{"formula": "InZnTiZr", "sg": "#99", "xc": "DFT-r2SCAN", "calculated VBM–CBM gap [eV]": 0.0}